Within revTPSS, LaScOSe2 (space group #129) is found to have a spectral reflectance at 589 nm of 31.10 %, a refractive index at a wavelength of 589 nm of 3.479, an imaginary part of the refractive index at 589 nm of 0.371, a refractive index at a wavelength of 193 nm of 2.034 and an imaginary part of the refractive index at 193 nm of 1.653. Within DFT (r2SCAN), Na2AlBO4 (space group #82) is found to have a volume of 10.3 Å³/atom. Within hybrid DFT (HSE06), MnCrP2 (space group #194) (lattice fixed to that of MnWP2) is found to have a computed energy band gap of 0.00 eV. Within DFT (r2SCAN), Co2Ag2Cu3 (space group #160) (external pressure of 3 GPa) is found to have an electronic density of states near the Fermi level (within about 0.2 eV) of 0.439 states/eV per atom, a spin polarization ratio near the Fermi energy of -38.27 % and a maximum site-projected spin moment of 1.973 μ_B. LuNiPb (space group P63mc) (at 2 GPa) was studied in TM, where its electronic density of states near the Fermi level (within about 0.2 eV) equals 0.718 states/eV per atom. Within hybrid DFT (HSE06), ScB4P5 (space group #82) is found to have a volume of 13.7 Å³/atom. Within EAM (force field), Ni2Cu (space group #164) ((0001) plane strained biaxially by -0.75%) is found to have a total energy per atom referenced to zero strain of 1.457 meV per atom and a ⟨σ∥⟩ (tension positive) of -2.839 GPa. Fe2Pt2Ni3 (space group Cmmm) was studied in DFT (r2SCAN), where its formation energy equals -0.07 eV per atom. Within MS-B86bl, Ca2Au4Zn3Ga (space group #115) (-1.5% [110] uniaxial strain) (remark: doubtful) is found to have an electronic density of states near the Fermi level (within about 0.2 eV) of 0.404 states/eV per atom. Within DFT (r2SCAN), CoFeBi2O8 (space group Cmmm) (+0.75% biaxial strain in the (100) plane) is found to have a maximum distance from Bi to its first-shell neighbors of 2.162 Å and a strain perpendicular to the (100) plane of -0.451 %. EuCa6 (space group R-3) was studied in DFT (PBEsol), where its formation energy equals 0.01 eV per atom. Within r²SCAN+rVV10, Au12In3Sn (space group #123) is found to have an electronic density of states near the Fermi level (within about 0.4 eV) of 0.318 states/eV per atom. Within hybrid DFT (HSE06), LiZnFeO3 (space group #5) is found to have a maximum site-projected spin moment of 4.173 μ_B. Within DFT (r2SCAN), LiNbO3-type zinc tin trioxide (space group #161) ((11-20) plane strained biaxially by +0.75%) is found to have a CBM effective mass of 0.22 m_e. Within PET-OMat-S (machine-learned potential), BaNi2Zn3 (space group Cmcm) (+1.12% shear strain between [001] and [010]) is found to have a total energy per atom referenced to zero strain of 0.301 meV per atom and a shear stress τ of 0.475 GPa. Within LAK, Ti2CoNiSi2 (space group #160) (remark: doubtful: it includes the strain energy of another functional's geometry) is found to have a formation energy of -0.18 eV per atom. Within GLLB-SC, Cd6TiO8 (space group Fm-3m) (at 2 GPa) (remark: doubtful: the differences between the cells may be largely numerical noise or rounding) is found to have a directionally averaged hole effective mass (harmonic mean) of 0.768 m_e. Within HSE06+D3, SbAsSe4 (space group #2) is found to have a computed minimum direct band gap of 1.598 eV and a directionally averaged hole effective mass (harmonic mean) of 1.185 m_e. Within optB88-vdW, ZrAu3 (space group #59) is found to have a formation energy of -0.56 eV per atom. CoTeI (space group #11) was studied in rev-vdW-DF2 (remark: without LO-TO splitting), where its top zone-centre optical mode equals 247 cm⁻¹. Within GFN1-xTB (tight binding), CuPt-ordered Ga2PAs (space group #160) (external pressure of 1.5 GPa) is found to have a volume of 22.6 Å³/atom. Ta2TiSi2C5 (space group #156) (P3m1 atomic arrangement with 10% mixed pairs) was studied in OFR2 (remark: doubtful: it includes the strain energy of another functional's geometry), where its configurational energy relative to the ordered P3m1 structure containing 20% unlike pairs equals -1.223 meV per atom. Rb2BaZn2S4 (space group #2) (P-1 atomic arrangement with 50% mixed pairs) was studied in DFT (PBEsol) (remark: doubtful), where its directionally averaged hole effective mass (harmonic mean) equals 0.766 m_e. Within r²SCAN+SOC, SrLi2Y3S6 (space group #12) is found to have a formation energy of -2.21 eV per atom.